First-principles data

| compound | symmetry | functional | calculated offset of the absorption onset above the band gap [eV] | lowest photon energy with direct absorption coefficient α_dir ≥ 10 μm⁻¹ [eV] | α_direct at λ = 589 nm [per μm] | theoretical maximum power conversion efficiency of a 0.5 μm thick solar cell from direct absorption [%] |
|---|---|---|---|---|---|---|
| Cs₂MgCd₂Te₄ | No. 12 | r2SCAN+rVV10 shifted to the HSE06 gap | 0.08 | 3.46 | 0.00 | 11.1 |